VCrBr₃Cl₃, free-standing 2D crystal by PBE -> magnetic moment per atom 0.62 μB/atom
hexagonal RhCo (112̄0) surface in P6̄m2, #187, 9.2 Å thick film by LDA -> magnetic moment per atom 1.17 μB/atom
MnPdGe in P-62m, (10-10) surface, 4.0 Å film by LDA -> magnetic moment per atom 1.28 μB/atom
monoclinic FeMoSi₂ (001) surface in P2₁, #4, 4.7 Å thick film by PBEsol -> magnetic moment per atom 0.63 μB/atom
tetragonal Fe₄Mn₃Pt in P4/mmm, #123 by PBE -> magnetic moment per atom 1.84 μB/atom
orthorhombic CrFe₂ (001) surface in Fmmm, #69, 17.8 Å thick film by PBE (remark: not the ground state) -> magnetic moment per atom 1.30 μB/atom
MoNiSi, (110) slab, ≈10-Å-thick layer with the outermost Mo substituted by Nb, indices in the ordered crystal's lattice basis by PW91 -> magnetic moment per atom 0.12 μB/atom
Co2Ni in P-3m1, (0001) surface, 12.0 Å film by r2SCAN -> magnetic moment per atom 1.45 μB/atom
hexagonal Co₃Si₂ (112̄0) surface in P6̄m2, #187, 5.6 Å thick film by r2SCAN+rVV10 -> magnetic moment per atom 0.58 μB/atom
W3Mn in R-3m by PBE -> magnetic moment per atom 0.35 μB/atom
SbTiO3 in R3m, (11-20) surface, 8.5 Å film by r2SCAN (remark: doubtful) -> magnetic moment per atom 0.20 μB/atom
AgCoGaO3 in Pmn21 by r2SCAN+rVV10 -> magnetic moment per atom 0.51 μB/atom
Ir₂Ni, (0001) slab, roughly 13 Å in thickness, a {111} face of the cubic parent, outermost iridium substituted with palladium by PBE -> magnetic moment per atom 0.19 μB/atom
chromium diboride, (112̄0) slab, with a thickness of about 7 Å by PBEsol -> magnetic moment per atom 0.12 μB/atom
CoNi4Cu in Cm by PBEsol -> magnetic moment per atom 0.69 μB/atom
MgCuZnO3 in P3m1, (11-20) surface, 6.4 Å film by PBEsol -> magnetic moment per atom 0.16 μB/atom
tetragonal ZrCoNiSi₂ (100) surface in I4̄m2, #119, 5.6 Å thick film by PBEsol -> magnetic moment per atom 0.06 μB/atom
rutile chromium dioxide (100) surface, 4.4 Å thick film by vdW-DF-cx -> magnetic moment per atom 0.67 μB/atom
monoclinic CoCu in C2/m, #12 by r2SCAN -> magnetic moment per atom 0.87 μB/atom
MnPSe3 in R-3 by r2SCAN+rVV10 (remark: not the ground state) -> magnetic moment per atom 1.00 μB/atom
tetragonal FeCo₃PtNi₃ in P4mm, #99 by AM05 -> magnetic moment per atom 1.29 μB/atom
tetragonal CoSbO₄ (100) surface in I4̄m2, #119, 3.9 Å thick film by PBE (remark: doubtful) -> magnetic moment per atom 0.33 μB/atom
tetragonal SrCo₂P₂ (101) surface in I4/mmm, #139, 7.1 Å thick film by PBEsol -> magnetic moment per atom 0.00 μB/atom
tetragonal MnFePdNi₅ in P4/mmm, #123 by PBE -> magnetic moment per atom 1.21 μB/atom
orthorhombic CoFe (010) surface in Cmmm, #65, 4.0 Å thick film by PBEsol -> magnetic moment per atom 2.30 μB/atom
tetragonal RhCoAl₂ in P4/mmm, #123 by WC -> magnetic moment per atom 0.06 μB/atom
B20 MnSi in P213 by r2SCAN -> magnetic moment per atom 0.97 μB/atom; vs measured: saturation moment per atom 0.2 μB (B20, spontaneous moment per Mn; helimagnetic in zero field)
CoRu in R-3m, (11-20) surface, 6.4 Å film by LDA -> magnetic moment per atom 0.61 μB/atom
bcc Fe in Im-3m by LDA -> magnetic moment per atom 2.16 μB/atom; vs measured: saturation moment per atom 2.219 μB (bcc, extrapolated to 0 K)
hexagonal Co₃Ga (0001) surface in P6₃/mmc, #194, 8.1 Å thick film by WC -> magnetic moment per atom 1.07 μB/atom
orthorhombic WNbVMoO₁₀ in Pmm2, #25 by LAK -> magnetic moment per atom 0.01 μB/atom
tetragonal Ni₃Fe (100) surface in I4/mmm, #139, 3.5 Å thick film by PBEsol -> magnetic moment per atom 1.27 μB/atom